First-principles data

hybrid DFT (HSE06) predicts that the (100) facet of AuRbSeS2 (C2/c) (thickness t = 12.1 Å) (remark: doubtful: the cells may differ in a second way, such as a distortion that only some of them made, so their differences needn't come from the stated change) has a surface energy σ of 0.11 J m⁻². hybrid DFT (HSE06) predicts that the (010) surface of Pd3NiZn2 (Cmmm) (12.7 Å film) (remark: doubtful: it includes the strain energy of another functional's geometry) has a surface energy σ of 1.31 J m⁻². r2SCAN+SOC gives the (100) surface of CeRu2P2 (I4/mmm) (6.0 Å film) (remark: doubtful: it includes the strain energy of another functional's geometry) a surface energy σ of 1.85 J m⁻². MEAM (force field) gives the (110) surface of VNi8 (I4/mmm) (10.4 Å film) a surface energy σ of 2.15 J m⁻². N12 predicts that the (010) facet of RbCsHOCl (Cm) (thickness t = 6.5 Å) (remark: doubtful: it includes the strain energy of another functional's geometry) has a surface energy σ of 0.23 J m⁻². PET-OMAD-S (machine-learned potential) gives the (110) facet of post-perovskite calcium tin oxide (thickness t = 9.0 Å) a surface energy σ of 1.54 J m⁻². r2SCAN+SOC gives the (100) facet of Ga2STe2 (Imm2) (thickness t = 10.3 Å) (remark: doubtful: it includes the strain energy of another functional's geometry) a surface energy σ of 0.35 J m⁻². DFT (r2SCAN) predicts that the (100) surface of ZrMoO4 (Cmmm) (10.0 Å film) has a surface energy σ of 1.21 J m⁻². WC gives the (11-20) facet of ZrScN2 (R-3m) (thickness t = 4.8 Å) (remark: doubtful: it includes the strain energy of another functional's geometry) a surface energy σ of 3.25 J m⁻². HSE12 gives the (001) facet of CuPt2 (I4/mmm) (thickness t = 11.2 Å) (remark: doubtful: it includes the strain energy of another functional's geometry) a surface energy σ of 1.98 J m⁻². hybrid DFT (HSE06) predicts that the (110) facet of NiCoFe3 (P4mm) (thickness t = 3.5 Å) (remark: doubtful: it includes the strain energy of another functional's geometry) has a surface energy σ of 1.85 J m⁻². r2SCAN+rVV10 predicts that the (001) facet of NiIrMo2Ge2 (P-4m2) (thickness t = 6.3 Å) has a surface energy σ of 1.70 J m⁻². MACE-MPA-0 (machine-learned potential) predicts that the (010) facet of Sn3CuNi3 (Cm) (thickness t = 4.0 Å) has a surface energy σ of 0.86 J m⁻². r2SCAN+D3(BJ) predicts that the (100) surface of Sr5Ga2 (C2/c) (9.0 Å film) has a surface energy σ of 0.54 J m⁻². DFT (r2SCAN) predicts that the (110) surface of La4AgIn (P4/mmm) (8.3 Å film) has a surface energy σ of 0.72 J m⁻². DFT-PBEsol predicts that the (010) facet of SnAg2Se2Te (Cmc21) (thickness t = 11.3 Å) has a surface energy σ of 0.21 J m⁻². DFT (r2SCAN) predicts that the (11-20) facet of Sn3P4 (R-3m) (thickness t = 4.1 Å) has a surface energy σ of 0.45 J m⁻². DFT (r2SCAN) predicts that the (010) surface of Hf5TaC6 (C2/m) (9.7 Å film) has a surface energy σ of 3.71 J m⁻². DFT-PBEsol predicts that the (110) surface of Ti2Cr2C3 (C2/m) (11.3 Å film) has a surface energy σ of 3.23 J m⁻². DFT (r2SCAN) gives the (110) facet of Ru5NbTa2Ti2 (P4/mmm) (thickness t = 8.6 Å) a surface energy σ of 2.55 J m⁻². PET-MAD-S 1.6 (machine-learned potential) predicts that the (100) facet of InCuPd4 (C2/m) (thickness t = 12.5 Å) has a surface energy σ of 1.67 J m⁻². hybrid DFT (HSE06) predicts that the (11-20) facet of ZnMgS2 (P3m1) (thickness t = 3.9 Å) has a surface energy σ of 0.42 J m⁻². DFT (r2SCAN) predicts that the (110) surface of ZrCd (P4/nmm) (8.7 Å film) has a surface energy σ of 1.39 J m⁻². hybrid DFT (HSE06) gives the (100) facet of IrAsTe (Pmn21) (thickness t = 5.9 Å) (remark: doubtful: it includes the strain energy of another functional's geometry) a surface energy σ of 1.49 J m⁻².